Computed values

1. Ti₂Cr₂AlC₃ MAX phase, substitutional Hf impurity at the Ti site (Hf_{Ti}), x_Hf = 8.33%: MS0 density of states within about 0.4 eV of the Fermi level 0.378 states/eV per atom, spin polarisation near the Fermi level 34.39 %, net spin moment of the cell 23.12 μB, largest spin moment on one atom 1.997 μB